DFT results

Q: What does PET-OMat-S+D3(BJ) (machine-learned potential) give for MgCdZn₃Te₅ (space group R3m, No. 160)?
A: The elastic modulus C44 is 13.93 GPa, the polycrystalline Poisson's ratio ν (Hill average) is 0.331, the polycrystalline longitudinal sound velocity is 3.490 km/s, the transverse acoustic velocity v_T in polycrystalline form is 1.755 km/s and the elastic Debye temperature θ_D is 187.7 K.

Q: What does PET-MAD-S 1.6 (machine-learned potential) give for RbAlF2Cl2 (space group P4/mmm)?
A: The elastic modulus C44 is 33.61 GPa, the polycrystalline Poisson's ratio ν (Hill average) is 0.228, the polycrystalline longitudinal sound velocity is 5.752 km/s, the transverse acoustic velocity v_T in polycrystalline form is 3.413 km/s and the elastic Debye temperature θ_D is 420.3 K.

Q: What does DFT (PBEsol) give for TiNbWAl (space group F-43m)?
A: The elastic modulus C44 is 83.45 GPa, the polycrystalline Poisson's ratio ν (Hill average) is 0.356, the polycrystalline longitudinal sound velocity is 5.378 km/s, the transverse acoustic velocity v_T in polycrystalline form is 2.544 km/s and the elastic Debye temperature θ_D is 337.6 K.

Task: estimate the PET-OMAD-S (machine-learned potential) result for TiHf₈ (space group P6/mmm, No. 191).
Answer: elastic modulus C44 27.97 GPa, highest Γ-point phonon frequency of the simulation cell 151.0 cm-1, polycrystalline Poisson's ratio ν (Hill average) 0.320, polycrystalline longitudinal sound velocity 3.503 km/s, transverse acoustic velocity v_T in polycrystalline form 1.802 km/s and elastic Debye temperature θ_D 217.9 K

Q: What does EAM (force field) give for Ag₆Al (space group R3̄, No. 148)?
A: The elastic modulus C44 is 25.88 GPa, the polycrystalline Poisson's ratio ν (Hill average) is 0.363, the polycrystalline longitudinal sound velocity is 3.838 km/s, the transverse acoustic velocity v_T in polycrystalline form is 1.782 km/s and the elastic Debye temperature θ_D is 232.6 K.

Q: What does PET-OMAD-S (machine-learned potential) give for CdZn₂STe₂ (space group I4̄m2, No. 119)?
A: The elastic modulus C44 is 21.75 GPa, the polycrystalline Poisson's ratio ν (Hill average) is 0.337, the polycrystalline longitudinal sound velocity is 3.760 km/s, the transverse acoustic velocity v_T in polycrystalline form is 1.863 km/s and the elastic Debye temperature θ_D is 208.3 K.

Q: What does PET-MAD-S 1.6 (machine-learned potential) give for Sc₅CuZn₄ (space group P4/mmm, No. 123)?
A: The elastic modulus C44 is 51.53 GPa, the polycrystalline Poisson's ratio ν (Hill average) is 0.260, the polycrystalline longitudinal sound velocity is 5.067 km/s, the transverse acoustic velocity v_T in polycrystalline form is 2.885 km/s and the elastic Debye temperature θ_D is 362.2 K.

Task: estimate the MACE-MPA-0 (machine-learned potential) result for lanthanum scandate (LaScO₃) (space group R3̄, No. 148).
Answer: elastic modulus C44 50.09 GPa, polycrystalline Poisson's ratio ν (Hill average) 0.329, polycrystalline longitudinal sound velocity 6.016 km/s, transverse acoustic velocity v_T in polycrystalline form 3.035 km/s and elastic Debye temperature θ_D 414.6 K

Task: estimate the DFT (PBEsol) result for InBiTe₂ (space group R3m, No. 160).
Answer: elastic modulus C44 21.05 GPa, polycrystalline Poisson's ratio ν (Hill average) 0.289, polycrystalline longitudinal sound velocity 2.673 km/s, transverse acoustic velocity v_T in polycrystalline form 1.457 km/s and elastic Debye temperature θ_D 150.7 K

Q: What does DFT (r2SCAN) give for t-hafnium oxide?
A: The elastic modulus C44 is 20.89 GPa and the polycrystalline Poisson's ratio ν (Hill average) is 0.349.
As measured, HfO2 (phase not stated) has a Poisson's ratio of 0.2.

Task: estimate the PET-OMat-S (machine-learned potential) result for Ti₂Si₅C₇ (space group R3m, No. 160).
Answer: elastic modulus C44 56.46 GPa and polycrystalline Poisson's ratio ν (Hill average) 0.274

Task: estimate the MACE-MPA-0 (machine-learned potential) result for Pt₄Ag (space group I4/m, No. 87).
Answer: elastic modulus C44 68.78 GPa, polycrystalline Poisson's ratio ν (Hill average) 0.381, polycrystalline longitudinal sound velocity 3.787 km/s, transverse acoustic velocity v_T in polycrystalline form 1.663 km/s and elastic Debye temperature θ_D 222.3 K

Task: estimate the PET-OMat-S (machine-learned potential) result for Hf₂FePtSb₂ (space group I4̄2d, No. 122).
Answer: elastic modulus C44 68.54 GPa, polycrystalline Poisson's ratio ν (Hill average) 0.284, polycrystalline longitudinal sound velocity 4.444 km/s, transverse acoustic velocity v_T in polycrystalline form 2.442 km/s and elastic Debye temperature θ_D 297.9 K

Q: What does EAM (force field) give for Pt₂Cu₃ (space group P4/mmm, No. 123) (remark: doubtful: it relaxed to a cell whose proportions differ from the given one's by over 8%)?
A: The elastic modulus C44 is 79.30 GPa and the polycrystalline Poisson's ratio ν (Hill average) is 0.364.

Q: What does rigid-ion Morse (force field) give for Zr₂SiGeO₈ (space group I4̄m2, No. 119)?
A: The elastic modulus C44 is 74.94 GPa, the polycrystalline Poisson's ratio ν (Hill average) is 0.323, the polycrystalline longitudinal sound velocity is 8.651 km/s, the transverse acoustic velocity v_T in polycrystalline form is 4.421 km/s and the elastic Debye temperature θ_D is 655.8 K.

Q: What does EAM (force field) give for Co₂Pt₂Ni₃ (space group R3m, No. 160)?
A: The elastic modulus C44 is 54.12 GPa, the polycrystalline Poisson's ratio ν (Hill average) is 0.357, the polycrystalline longitudinal sound velocity is 4.402 km/s, the transverse acoustic velocity v_T in polycrystalline form is 2.078 km/s and the elastic Debye temperature θ_D is 303.9 K.